Relaxed structures from a DFT study of C on Si's site at the Si core of the Frank partial of vacancy type in SiC (P63mc)

They can include metastable forms and reference structures, such as a clean host or a free molecule. Learned potentials proposed many of the starting structures, and made any amorphous part.

The defect in the dipole's cell (C361Si359, charge -1, net moment 1 μB), relaxed in r2SCAN:
720
Lattice="15.9459 -19.0004 0.0069 16.0182 19.0004 0.1043 0 0 12.3107" pbc="T T T"
Si 21.266 -10.881 0.047
C 15.938 -9.071 0.034
Si 14.18 -8.365 0.028
Si 19.476 -8.429 0.048
C 14.198 -6.487 0.049
C 21.254 -8.993 0.054
Si 24.799 -8.035 0.071
C 19.483 -6.542 0.065
C 24.801 -6.166 0.072
Si 15.984 -5.926 0.062
Si 21.238 -5.858 0.069
C 16.031 -4.056 0.089
C 21.254 -3.995 0.084
C 10.71 -3.709 0.064
Si 17.796 -3.432 0.089
Si 12.55 -3.336 0.093
Si 22.989 -3.303 0.075
C 17.869 -1.561 0.109
C 23.148 -1.409 0.077
Si 16.131 -0.932 0.127
Si 21.361 -0.865 0.146
C 16.112 0.933 0.142
C 8.988 2.864 0.118
C 14.29 3.411 0.143
C 19.472 3.426 0.115
Si 10.733 3.746 0.146
Si 21.241 3.953 0.106
Si 16.029 4.058 0.125
C 10.689 5.605 0.111
Si 7.119 5.748 0.068
C 21.276 5.822 0.105
C 16.009 5.931 0.107
Si 12.459 6.376 0.111
Si 17.771 6.569 0.098
C 7.129 7.656 0.067
C 12.469 8.255 0.095
C 17.769 8.462 0.086
Si 10.661 8.685 0.088
Si 15.993 9.078 0.088
C 10.664 10.565 0.073
C 12.692 -1.51 0.166
Si 10.982 -0.87 0.222
Si 14.382 1.551 0.176
Si 19.502 1.562 0.15
C 11.043 0.919 0.279
C 21.265 1.001 0.326
Si 9.223 1.023 0.391
Si 6.355 0.229 1.228
C 8 -3.321 1.411
Si 4.458 -2.308 1.431
C 4.494 -0.358 1.359
C 16.783 -16.753 1.492
C 18.619 -14.199 1.53
C 13.23 -14.041 1.523
Si 15.029 -13.49 1.529
C 9.714 -11.128 1.532
Si 13.285 -10.824 1.547
C 7.944 -8.398 1.511
Si 11.515 -8.151 1.546
C 6.166 -5.68 1.485
Si 7.971 -5.229 1.469
C 2.63 -2.904 1.463
Si 0.786 0.323 1.455
C 6.35 2.285 1.484
Si 2.664 2.878 1.483
Si 20.407 -13.516 1.553
C 15.042 -11.569 1.551
C 20.403 -11.586 1.578
Si 18.61 -10.993 1.566
C 18.601 -9.093 1.582
C 13.268 -8.931 1.56
C 23.926 -8.745 1.607
Si 16.832 -8.453 1.578
Si 22.12 -8.3 1.597
C 16.846 -6.564 1.598
C 22.119 -6.433 1.607
C 11.521 -6.268 1.56
Si 18.612 -5.931 1.606
Si 13.341 -5.831 1.589
Si 23.867 -5.7 1.61
C 18.646 -4.06 1.624
C 13.399 -3.982 1.628
C 23.843 -3.881 1.614
Si 15.184 -3.415 1.633
Si 20.398 -3.4 1.623
Si 9.819 -3.013 1.606
Si 25.491 -2.956 1.612
C 29.108 -2.931 1.603
C 20.477 -1.545 1.638
Si 24.196 -1.086 1.614
Si 18.719 -0.933 1.65
C 30.89 -0.306 1.585
C 25.087 0.535 1.595
Si 27.11 0.555 1.601
C 27.35 2.521 1.613
Si 29.178 3.021 1.611
C 22.027 3.141 1.645
Si 8.038 3.308 1.632
Si 23.841 3.682 1.624
C 8.03 5.219 1.619
C 23.894 5.564 1.623
C 18.636 5.933 1.64
Si 25.727 5.961 1.628
Si 9.778 6.099 1.643
Si 15.126 6.537 1.646
Si 20.416 6.493 1.633
C 9.799 7.983 1.629
Si 7.983 8.377 1.609
C 15.124 8.423 1.631
C 20.418 8.379 1.623
Si 23.989 8.707 1.623
Si 13.33 8.943 1.631
Si 18.658 9.071 1.623
C 13.32 10.842 1.616
C 18.644 10.971 1.612
Si 11.511 11.303 1.612
Si 22.203 11.406 1.609
Si 16.86 11.631 1.612
C 11.497 13.217 1.606
C 16.843 13.554 1.599
Si 13.216 14.092 1.603
Si 18.64 14.17 1.59
Si 14.968 16.755 1.587
C 15.276 -1.551 1.669
Si 13.55 -0.914 1.703
C 13.564 0.928 1.731
C 18.646 0.928 1.666
Si 16.93 1.563 1.681
C 21.718 1.632 1.659
C 11.677 3.322 1.696
C 16.885 3.441 1.666
Si 13.409 3.991 1.681
Si 18.632 4.06 1.654
C 13.371 5.842 1.653
C 9.951 -1.18 1.792
Si 11.826 1.507 1.792
C 8.765 -0.071 2.041
C 7.284 -0.563 2.611
Si 7.182 -2.514 2.905
Si 3.565 0.305 2.933
C 14.04 -16.691 3.039
Si 15.871 -16.099 3.037
Si 8.847 -7.858 3.048
C 8.834 -5.955 3.025
Si 5.314 -4.952 3.017
C 5.347 -3.006 2.978
C 1.72 -0.325 2.978
C 21.273 1.002 2.996
C 3.588 2.237 3.012
Si 5.404 2.908 3.033
C 15.915 -14.172 3.062
Si 17.713 -13.555 3.072
Si 12.377 -13.302 3.065
C 17.719 -11.634 3.099
C 12.382 -11.386 3.081
Si 15.944 -10.967 3.094
Si 21.266 -10.881 3.125
Si 10.631 -10.582 3.07
C 15.938 -9.071 3.111
C 21.254 -8.993 3.131
C 10.6 -8.686 3.076
Si 14.18 -8.365 3.104
Si 19.476 -8.429 3.126
Si 24.799 -8.035 3.148
C 14.198 -6.486 3.125
C 19.483 -6.542 3.142
C 24.801 -6.166 3.148
Si 15.984 -5.926 3.139
Si 21.238 -5.858 3.147
Si 10.662 -5.574 3.097
Si 26.52 -5.259 3.15
C 10.71 -3.709 3.142
C 26.49 -3.333 3.148
Si 28.151 -2.326 3.141
Si 21.363 -0.861 3.129
C 28.036 -0.266 3.129
Si 29.948 0.356 3.123
C 5.385 4.872 3.084
Si 7.119 5.748 3.145
C 7.129 7.656 3.145
C 21.306 10.837 3.15
Si 19.541 11.58 3.148
C 14.149 13.495 3.142
C 19.53 13.503 3.131
Si 15.929 14.188 3.136
C 15.905 16.116 3.123
Si 17.728 16.749 3.105
C 16.032 -4.056 3.167
C 21.254 -3.995 3.156
Si 17.796 -3.432 3.167
Si 12.551 -3.336 3.171
Si 22.989 -3.302 3.154
C 17.869 -1.561 3.19
C 12.692 -1.51 3.246
C 23.149 -1.411 3.155
Si 16.131 -0.932 3.209
C 16.112 0.932 3.23
Si 19.509 1.561 3.177
C 8.988 2.864 3.196
C 24.694 3.084 3.173
Si 26.535 3.315 3.16
C 14.29 3.411 3.223
C 19.474 3.425 3.192
Si 10.734 3.747 3.225
Si 21.245 3.949 3.185
Si 16.029 4.058 3.207
C 26.597 5.239 3.166
C 10.689 5.605 3.19
C 21.277 5.819 3.162
C 16.009 5.931 3.187
Si 23.073 6.299 3.163
Si 12.459 6.376 3.189
Si 17.771 6.569 3.18
C 23.076 8.183 3.16
C 12.469 8.255 3.173
C 17.769 8.462 3.165
Si 10.661 8.685 3.166
Si 21.324 8.942 3.159
Si 15.993 9.078 3.167
C 10.664 10.566 3.151
C 15.976 10.981 3.153
Si 14.175 11.554 3.152
Si 10.982 -0.87 3.301
Si 24.454 1.265 3.297
Si 14.383 1.551 3.26
C 11.043 0.919 3.359
Si 9.223 1.023 3.47
Si 6.355 0.229 4.306
C 4.493 -0.358 4.436
Si 7.971 -5.229 4.546
C 8 -3.321 4.489
C 2.63 -2.903 4.54
Si 4.458 -2.308 4.508
Si 0.788 0.324 4.529
C 16.785 -16.752 4.568
C 18.62 -14.198 4.607
C 13.238 -14.033 4.6
Si 15.034 -13.485 4.606
Si 20.408 -13.516 4.631
C 15.045 -11.566 4.628
C 9.734 -11.1 4.611
Si 18.61 -10.992 4.644
Si 13.287 -10.821 4.623
C 13.268 -8.928 4.636
C 7.945 -8.394 4.587
Si 11.514 -8.151 4.621
C 11.521 -6.267 4.636
C 6.166 -5.679 4.563
Si 22.23 1.501 4.615
C 6.35 2.286 4.562
Si 2.665 2.878 4.56
C 20.404 -11.585 4.655
C 18.601 -9.092 4.659
C 23.926 -8.744 4.685
Si 16.833 -8.451 4.655
Si 22.12 -8.299 4.676
C 16.848 -6.561 4.675
C 22.119 -6.432 4.685
Si 18.615 -5.926 4.683
Si 13.341 -5.831 4.666
Si 23.867 -5.702 4.687
C 18.654 -4.051 4.7
C 13.4 -3.982 4.706
C 23.843 -3.886 4.689
Si 15.186 -3.415 4.711
Si 20.406 -3.377 4.69
Si 9.819 -3.013 4.684
Si 25.493 -2.963 4.688
C 29.112 -2.931 4.678
C 15.279 -1.552 4.749
C 20.505 -1.505 4.688
Si 24.231 -1.08 4.7
Si 18.74 -0.926 4.721
C 30.896 -0.305 4.656
C 25.326 0.446 4.725
Si 27.206 0.528 4.697
C 18.7 0.934 4.732
C 27.378 2.525 4.691
Si 29.19 3.029 4.69
Si 8.038 3.308 4.71
C 16.893 3.44 4.745
C 22.107 3.356 4.713
Si 23.89 3.798 4.714
Si 18.642 4.053 4.736
C 8.03 5.219 4.697
C 23.939 5.647 4.706
C 13.372 5.842 4.732
C 18.641 5.929 4.718
Si 25.758 6 4.709
Si 9.778 6.099 4.721
Si 15.127 6.537 4.725
Si 20.422 6.486 4.71
C 9.798 7.983 4.707
Si 7.983 8.378 4.686
C 15.124 8.423 4.709
C 20.421 8.376 4.698
Si 23.995 8.712 4.699
Si 13.33 8.944 4.709
Si 18.66 9.07 4.701
C 13.32 10.843 4.694
C 18.644 10.971 4.689
Si 11.511 11.305 4.689
Si 22.204 11.408 4.686
Si 16.86 11.631 4.689
C 11.496 13.219 4.682
C 16.843 13.554 4.677
Si 13.217 14.093 4.68
Si 18.64 14.171 4.667
Si 14.972 16.756 4.662
Si 13.552 -0.914 4.782
C 13.566 0.927 4.813
Si 16.962 1.565 4.755
C 11.678 3.322 4.774
Si 13.41 3.991 4.76
C 9.951 -1.18 4.87
Si 11.828 1.507 4.872
C 8.765 -0.071 5.119
C 7.284 -0.563 5.689
Si 7.182 -2.513 5.983
Si 3.565 0.305 6.01
C 14.052 -16.689 6.118
Si 15.877 -16.096 6.115
C 15.919 -14.169 6.14
Si 17.715 -13.553 6.15
Si 12.39 -13.291 6.144
Si 8.848 -7.855 6.126
C 8.834 -5.953 6.103
Si 5.314 -4.951 6.095
C 5.347 -3.005 6.056
C 1.721 -0.324 6.056
C 3.588 2.238 6.09
Si 5.404 2.909 6.11
C 17.721 -11.633 6.176
C 12.391 -11.377 6.16
Si 15.946 -10.965 6.171
Si 21.266 -10.88 6.203
Si 10.641 -10.569 6.151
C 15.939 -9.069 6.188
C 21.254 -8.992 6.209
C 10.603 -8.677 6.156
Si 14.181 -8.363 6.182
Si 19.476 -8.427 6.204
Si 24.8 -8.034 6.226
C 14.199 -6.485 6.203
C 19.483 -6.539 6.22
C 24.802 -6.164 6.226
Si 15.986 -5.924 6.217
Si 21.236 -5.85 6.223
Si 10.663 -5.574 6.175
Si 26.522 -5.255 6.228
C 16.036 -4.055 6.244
C 21.252 -3.983 6.232
C 10.711 -3.709 6.219
Si 17.803 -3.428 6.244
Si 12.551 -3.336 6.249
Si 22.996 -3.305 6.231
C 26.496 -3.327 6.227
Si 28.168 -2.325 6.221
C 23.164 -1.422 6.233
Si 21.371 -0.889 6.24
C 28.108 -0.27 6.216
Si 29.975 0.354 6.208
C 21.294 0.927 6.228
C 24.731 3.108 6.236
Si 26.557 3.329 6.234
C 5.384 4.873 6.162
C 26.616 5.259 6.243
Si 7.118 5.749 6.223
C 21.284 5.834 6.249
Si 23.08 6.323 6.243
C 7.128 7.657 6.223
C 23.079 8.2 6.24
C 17.77 8.461 6.243
Si 10.661 8.686 6.244
Si 21.324 8.946 6.237
Si 15.994 9.078 6.244
C 10.664 10.566 6.229
C 21.305 10.84 6.227
C 15.976 10.981 6.231
Si 14.176 11.555 6.23
Si 19.54 11.582 6.225
C 14.149 13.495 6.22
C 19.53 13.504 6.209
Si 15.93 14.188 6.214
C 15.906 16.117 6.201
Si 17.728 16.75 6.183
C 17.884 -1.556 6.265
C 12.693 -1.511 6.324
Si 16.143 -0.932 6.285
C 16.135 0.932 6.304
Si 24.497 1.259 6.262
Si 19.564 1.546 6.267
Si 14.397 1.551 6.336
C 8.988 2.864 6.274
C 14.295 3.411 6.301
C 19.499 3.419 6.267
Si 10.733 3.747 6.302
Si 21.268 3.96 6.26
Si 16.035 4.056 6.284
C 10.689 5.606 6.268
C 16.012 5.93 6.264
Si 12.458 6.377 6.267
Si 17.775 6.568 6.257
C 12.469 8.255 6.251
Si 10.982 -0.87 6.379
C 11.043 0.918 6.437
Si 9.223 1.023 6.548
Si 6.354 0.23 7.384
C 4.492 -0.358 7.514
C 16.788 -16.751 7.648
C 6.166 -5.679 7.64
Si 7.971 -5.229 7.625
C 7.999 -3.321 7.566
C 2.629 -2.903 7.618
Si 4.457 -2.307 7.586
Si 0.793 0.324 7.611
C 6.349 2.286 7.64
Si 2.666 2.879 7.639
C 18.621 -14.198 7.685
C 13.244 -14.03 7.679
Si 15.037 -13.483 7.684
Si 20.408 -13.515 7.709
C 15.048 -11.564 7.707
C 20.404 -11.585 7.733
C 9.736 -11.095 7.687
Si 18.61 -10.991 7.722
Si 13.291 -10.818 7.702
C 18.601 -9.091 7.737
C 13.269 -8.925 7.716
Si 16.833 -8.451 7.734
C 7.947 -8.389 7.667
Si 11.516 -8.147 7.701
C 11.522 -6.264 7.715
Si 13.343 -5.83 7.744
C 30.91 -0.305 7.742
C 25.358 0.447 7.739
Si 18.64 14.172 7.745
Si 14.976 16.757 7.742
C 23.925 -8.742 7.762
Si 22.119 -8.296 7.753
C 16.848 -6.562 7.754
C 22.117 -6.426 7.762
Si 18.614 -5.927 7.761
Si 23.868 -5.701 7.765
C 18.653 -4.054 7.78
C 13.402 -3.981 7.783
C 23.847 -3.886 7.769
Si 15.188 -3.415 7.788
Si 20.406 -3.384 7.779
Si 9.819 -3.013 7.761
Si 25.495 -2.958 7.768
C 29.117 -2.934 7.759
C 15.283 -1.551 7.824
C 20.508 -1.525 7.794
Si 24.239 -1.069 7.764
Si 18.75 -0.926 7.805
Si 27.23 0.53 7.751
C 18.72 0.935 7.822
Si 22.272 1.478 7.819
Si 16.979 1.564 7.836
C 27.388 2.531 7.768
Si 29.198 3.032 7.766
Si 8.038 3.308 7.787
C 22.118 3.343 7.797
C 16.901 3.44 7.821
Si 23.899 3.797 7.774
Si 13.411 3.99 7.836
Si 18.652 4.048 7.808
C 8.03 5.219 7.774
C 23.943 5.65 7.778
C 13.372 5.842 7.808
C 18.645 5.927 7.795
Si 25.763 6.005 7.782
Si 9.777 6.1 7.799
Si 15.127 6.537 7.801
Si 20.423 6.494 7.787
C 9.797 7.984 7.784
Si 7.983 8.38 7.764
C 15.124 8.423 7.786
C 20.421 8.382 7.778
Si 23.997 8.719 7.778
Si 13.33 8.944 7.786
Si 18.66 9.072 7.779
C 13.32 10.844 7.771
C 18.644 10.973 7.767
Si 11.511 11.305 7.767
Si 22.203 11.409 7.765
Si 16.86 11.632 7.767
C 11.497 13.22 7.761
C 16.843 13.555 7.755
Si 13.219 14.092 7.759
C 9.95 -1.181 7.947
Si 13.555 -0.915 7.858
C 13.571 0.927 7.886
Si 11.831 1.507 7.947
C 11.679 3.321 7.851
C 8.764 -0.071 8.197
C 7.283 -0.563 8.766
C 5.347 -3.006 9.134
Si 7.181 -2.514 9.061
C 1.721 -0.324 9.138
Si 3.566 0.305 9.09
C 14.051 -16.689 9.197
Si 15.877 -16.096 9.194
C 15.919 -14.169 9.22
Si 17.715 -13.553 9.229
Si 12.388 -13.293 9.22
C 12.39 -11.378 9.237
Si 10.64 -10.57 9.229
C 10.603 -8.677 9.235
Si 8.848 -7.855 9.206
C 8.834 -5.953 9.182
Si 5.314 -4.952 9.173
Si 24.507 1.258 9.195
C 3.588 2.238 9.168
Si 5.404 2.909 9.189
C 5.384 4.873 9.24
C 17.721 -11.633 9.255
Si 15.945 -10.965 9.251
Si 21.266 -10.88 9.28
C 15.939 -9.069 9.267
C 21.254 -8.992 9.286
Si 14.18 -8.363 9.261
Si 19.476 -8.427 9.282
Si 24.8 -8.034 9.304
C 14.199 -6.485 9.282
C 19.483 -6.539 9.298
C 24.801 -6.165 9.305
Si 15.986 -5.925 9.295
Si 21.237 -5.851 9.305
Si 10.663 -5.574 9.254
Si 26.522 -5.256 9.306
C 16.036 -4.055 9.322
C 21.253 -3.984 9.32
C 10.711 -3.709 9.297
Si 17.802 -3.428 9.322
Si 12.551 -3.336 9.325
Si 22.996 -3.306 9.308
C 26.495 -3.328 9.306
Si 28.166 -2.325 9.298
C 17.883 -1.557 9.344
C 23.165 -1.422 9.309
Si 21.373 -0.891 9.347
C 28.1 -0.27 9.29
Si 29.973 0.355 9.286
C 24.722 3.101 9.309
Si 26.554 3.326 9.309
C 19.499 3.42 9.349
Si 21.267 3.964 9.333
C 26.613 5.255 9.318
C 10.689 5.606 9.344
Si 7.118 5.749 9.301
C 21.284 5.836 9.326
C 16.012 5.93 9.34
Si 23.08 6.323 9.315
Si 12.458 6.377 9.344
Si 17.775 6.568 9.331
C 7.128 7.657 9.3
C 23.079 8.2 9.316
C 12.469 8.255 9.328
C 17.77 8.461 9.319
Si 10.661 8.685 9.321
Si 21.324 8.946 9.315
Si 15.994 9.078 9.321
C 10.664 10.566 9.306
C 21.305 10.84 9.306
C 15.976 10.981 9.309
Si 14.176 11.555 9.308
Si 19.54 11.582 9.303
C 14.149 13.495 9.299
C 19.53 13.504 9.287
Si 15.93 14.188 9.293
C 15.906 16.117 9.282
Si 17.728 16.75 9.262
C 12.692 -1.51 9.399
Si 16.142 -0.932 9.362
C 16.133 0.932 9.378
C 21.302 0.929 9.41
Si 19.566 1.548 9.371
Si 14.396 1.551 9.411
C 8.988 2.864 9.351
C 14.294 3.411 9.376
Si 10.733 3.747 9.379
Si 16.034 4.056 9.358
Si 10.982 -0.87 9.455
C 11.042 0.918 9.511
Si 9.223 1.023 9.624
Si 6.355 0.229 10.462
C 8 -3.321 10.644
C 4.493 -0.358 10.593
C 16.785 -16.752 10.727
C 7.945 -8.395 10.746
C 6.166 -5.68 10.718
Si 7.971 -5.229 10.703
C 2.63 -2.903 10.696
Si 4.458 -2.308 10.664
Si 0.788 0.324 10.692
C 6.35 2.286 10.717
Si 2.664 2.878 10.717
C 18.62 -14.199 10.763
C 13.236 -14.035 10.757
Si 15.033 -13.486 10.763
Si 20.407 -13.516 10.787
C 15.045 -11.567 10.785
C 20.404 -11.585 10.811
C 9.733 -11.101 10.763
Si 18.61 -10.992 10.8
Si 13.286 -10.822 10.781
C 18.601 -9.092 10.815
C 13.268 -8.929 10.795
C 23.926 -8.744 10.84
Si 16.833 -8.452 10.812
Si 22.12 -8.299 10.83
Si 11.514 -8.151 10.782
C 16.848 -6.562 10.832
C 22.119 -6.432 10.84
C 11.521 -6.267 10.794
Si 18.615 -5.926 10.839
Si 13.341 -5.831 10.823
Si 23.867 -5.703 10.844
C 23.843 -3.887 10.849
Si 9.819 -3.013 10.839
Si 25.494 -2.967 10.848
C 29.111 -2.931 10.84
Si 24.229 -1.089 10.835
C 30.895 -0.305 10.825
C 25.299 0.45 10.768
Si 27.195 0.527 10.811
C 27.373 2.522 10.844
Si 29.188 3.027 10.843
Si 23.886 3.796 10.842
Si 7.983 8.378 10.842
C 13.32 10.843 10.849
C 18.644 10.971 10.844
Si 11.511 11.304 10.845
Si 22.204 11.407 10.843
Si 16.86 11.631 10.845
C 11.496 13.218 10.839
C 16.843 13.554 10.833
Si 13.217 14.092 10.838
Si 18.64 14.171 10.823
Si 14.971 16.756 10.822
C 18.653 -4.052 10.859
C 13.4 -3.982 10.86
Si 15.185 -3.415 10.865
Si 20.405 -3.378 10.867
C 15.278 -1.551 10.899
C 20.504 -1.506 10.897
Si 13.552 -0.914 10.934
Si 18.738 -0.927 10.887
C 18.699 0.934 10.907
Si 16.961 1.565 10.915
Si 8.038 3.308 10.864
C 11.678 3.322 10.928
C 16.892 3.44 10.898
C 22.1 3.361 10.884
Si 13.41 3.991 10.912
Si 18.641 4.054 10.881
C 8.03 5.219 10.851
C 23.937 5.644 10.85
C 13.372 5.842 10.885
C 18.641 5.929 10.872
Si 25.756 5.999 10.856
Si 9.778 6.099 10.876
Si 15.127 6.537 10.877
Si 20.421 6.487 10.865
C 9.798 7.983 10.862
C 15.124 8.423 10.863
C 20.421 8.376 10.857
Si 23.994 8.711 10.858
Si 13.33 8.944 10.863
Si 18.659 9.07 10.856
C 9.951 -1.18 11.025
C 13.565 0.927 10.959
Si 11.828 1.507 11.023
Si 22.195 1.514 11.037
C 8.765 -0.071 11.274
C 7.284 -0.563 11.844
Si 7.182 -2.514 12.138
C 5.347 -3.006 12.212
C 1.72 -0.326 12.215
Si 3.565 0.304 12.167
Si 24.444 1.269 12.211
C 3.588 2.237 12.246
C 14.039 -16.691 12.276
Si 15.871 -16.099 12.272
C 15.915 -14.172 12.297
Si 17.713 -13.555 12.306
Si 12.376 -13.302 12.299
C 17.719 -11.635 12.332
C 12.382 -11.386 12.316
Si 15.944 -10.967 12.328
Si 10.631 -10.583 12.31
C 10.6 -8.686 12.315
Si 8.847 -7.858 12.284
C 8.834 -5.955 12.26
Si 10.662 -5.574 12.331
Si 5.314 -4.952 12.25
Si 5.405 2.908 12.266
C 5.385 4.872 12.318
Si 17.728 16.749 12.34
Si 26.52 -5.26 12.385
C 26.49 -3.335 12.385
Si 28.15 -2.327 12.378
C 28.029 -0.267 12.376
Si 29.947 0.356 12.369
C 24.691 3.083 12.374
Si 26.533 3.315 12.384
C 26.596 5.238 12.395
Si 23.072 6.298 12.397
C 23.076 8.183 12.396
Si 21.324 8.942 12.394
C 21.306 10.837 12.383
C 15.976 10.981 12.386
Si 14.175 11.554 12.386
Si 19.541 11.58 12.381
C 14.149 13.495 12.377
C 19.53 13.503 12.364
Si 15.929 14.188 12.37
C 15.905 16.116 12.359
